First-principles data

At the transition-state theory on r²SCAN+rVV10 level, the reaction Hf(NEtMe)4 → Hf(NEtMe)3* + NEtMe* (Hf(NEtMe)4 = tetrakis(ethylmethylamido)hafnium) on H-terminated Ru(0001) with one H atom in every fcc hollow (1.01 nm² cell, gas at 10 Pa) (remark: this method missed its lab check on sticking probabilities; a lower path may exist; another reaction may be faster; crowded by its periodic images; with estimated vibrations) shows a log10 of the forward prefactor in s⁻¹ at 250 °C, with the adsorbed state as the initial state of 9.2 and a log10(k/s⁻¹) from the adsorbed state at 250 °C of -2.7.
At the transition-state theory on r²SCAN+rVV10 level, the reaction Mo(NtBu)2(NMe2)* + H2 → MoH(NtBu)(NHtBu)(NMe2)* on amorphous WO3 with 4.1 OH per nm² (a model of tungsten's native oxide), carrying the product of O-H* + Mo(NtBu)2(NMe2)2 → O-Mo(NtBu)2(NMe2)* + HNMe2 (1.46 nm² cell, gas at 10 Pa) (remark: not checked against measurements; one patch of a glass that a learned potential made; the precursor's own reaction is doubtful; with estimated vibrations) shows a log10 of the forward prefactor in s⁻¹ at 250 °C, with the adsorbed state as the initial state of 10.7 and a log10(k/s⁻¹) from the adsorbed state at 250 °C of -4.6.
At the transition-state theory on r²SCAN+rVV10 level, the reaction CoCp(CO)2 → Co(CO)2* + C5H5* (CoCp(CO)2 = dicarbonyl(cyclopentadienyl)cobalt) on a-HfO₂ slab with 6.7 surface OH per nm² (1.19 nm² cell, gas at 10 Pa) (remark: this method missed its lab check on sticking probabilities; a lower path may exist; one patch of a glass that a learned potential made; the saddle may be that of another motion; with estimated vibrations) shows a log10 of the forward prefactor in s⁻¹ at 250 °C, with the adsorbed state as the initial state of 13.1 and a log10(k/s⁻¹) from the adsorbed state at 250 °C of -8.6.
According to transition-state theory on r²SCAN+rVV10, the reaction [C4H9S]* + MoO2Cl2 → Cl* + [C4H9S]MoO2Cl* at a full inhibitor layer of butanethiol (bound by BuSH → C4H9S* + ½ H2; 5.9 per nm²), less one molecule per cell, on pristine Mo(110) (1.54 nm² cell, gas at 10 Pa) (remark: not checked against measurements; from a constrained structure, not a true saddle; the adsorbed precursor is ionized, so this holds only at about one per cell; the top may be a constrained point on the way into the layer; the top of the way in, as none of the reaction's own was located; with estimated vibrations) has a log10 of the forward prefactor in s⁻¹ at 400 °C, with the adsorbed state as the initial state of 12.2 and a log10(k/s⁻¹) from the adsorbed state at 400 °C of 5.4.
According to transition-state theory on r²SCAN+rVV10, the reaction Ge-H* + HfCl4 → Ge-HfCl3* + HCl on H-capped germanium (100)-(2×1) surface, one H on each atom of the dimers (1.28 nm² cell, gas at 10 Pa) (remark: this method missed its lab check on sticking probabilities; with estimated vibrations) has a log10 of the forward prefactor in s⁻¹ at 250 °C, with the adsorbed state as the initial state of 13.0 and a log10(k/s⁻¹) from the adsorbed state at 250 °C of -0.9.
According to transition-state theory on r²SCAN+rVV10, the reaction [C6H6N]* + Ru(dmpd)2 → dmpd* + [C6H6N]Ru(dmpd) (Ru(dmpd)2 = bis(2,4-dimethylpentadienyl)ruthenium) at a full inhibitor layer of aniline (bound by aniline → C6H6N* + ½ H2; 5.4 per nm²) on pristine Cu(111) (1.48 nm² cell, gas at 10 Pa) (remark: not checked against measurements; a surface atom is drawn up, over an unknown barrier; an inhibitor lifts off the surface, over an unknown barrier; from a constrained structure, not a true saddle; with estimated vibrations) has a log10 of the forward prefactor in s⁻¹ at 250 °C, with the adsorbed state as the initial state of 14.4 and a log10(k/s⁻¹) from the adsorbed state at 250 °C of -20.8.
At the transition-state theory on r²SCAN+rVV10 level, the reaction [C2H5S]* + HfCl4 → Cl* + [C2H5S]HfCl3* at a full inhibitor layer of ethanethiol (bound by EtSH → C2H5S* + ½ H2; 6.1 per nm²), less one molecule per cell, on bare W(110) (1.48 nm² cell, gas at 10 Pa) (remark: not checked against measurements; from a constrained structure, not a true saddle; the top may be a constrained point on the way into the layer; with estimated vibrations) shows a log10 of the forward prefactor in s⁻¹ at 250 °C, with the adsorbed state as the initial state of 11.6 and a log10(k/s⁻¹) from the adsorbed state at 250 °C of 7.8.
According to transition-state theory on r²SCAN+rVV10, the reaction [C7H8N]* + Ru(EtCp)2 → EtCp* + [C7H8N]Ru(EtCp) (Ru(EtCp)2 = bis(ethylcyclopentadienyl)ruthenium) at a full inhibitor layer of p-toluidine (bound by toluidine → C7H8N* + ½ H2; 5.6 per nm²), less one molecule per cell, on bare TiN(100) (1.78 nm² cell, gas at 10 Pa) (remark: not checked against measurements; a surface atom is drawn up, over an unknown barrier; an inhibitor lifts off the surface, over an unknown barrier; from a constrained structure, not a true saddle; its electronic state is in doubt; with estimated vibrations) has a log10 of the forward prefactor in s⁻¹ at 250 °C, with the adsorbed state as the initial state of 13.5 and a log10(k/s⁻¹) from the adsorbed state at 250 °C of -54.8.